Computed values

DFT-PBEsol run on SiGe (001) surface [Pmma, #51], H-passivated thin film, t = 5.6 Å (remark: doubtful: it includes the strain energy of another functional's geometry) finished: surface energy γ relative to the bulk crystal and gas-phase H2 = 0.564 J/m^2
PET-OMat-S (machine-learned potential) run on R8 Ge (11-20) surface, H-passivated thin film, t = 7.4 Å finished: surface energy γ relative to the bulk crystal and gas-phase H2 = 0.365 J/m^2